First-principles data

## heavily B-doped 4H-SiC (P6_3mc) with 2.78% substitution on the Si sublattice (1.3×10²¹ cm⁻³), ordered array of neutral impurities on hexagonal (h) sites, 4 nearest-neighbor C, pure host's r2SCAN lattice, local symmetry 3m, spin-orbit coupling neglected
HSE06 on r2SCAN geometries results
remark: not checked against measurements
computed undoped host band gap: 3.137 eV